crystal	symmetry	case	method	quadrupole coupling eQVzz/h of ¹¹B [MHz]	field-gradient asymmetry η	net spin on the atom (in its Voronoi cell) [electrons]	net s spin on the atom (in its PAW sphere) [electrons]	net p spin on the atom (in its PAW sphere) [electrons]
h-BN	P63/mmc, no. 194	Mg-C pair (MgB–CN), at the measured lattice, charge +1, spin 1/2, about Cs symmetry, nucleus: B with 3 N at 1.44 Å, 1.44 Å from the atom with the most spin, mean of 2 alike	HSE	3.72	0.10	0.006	-0.001	0.001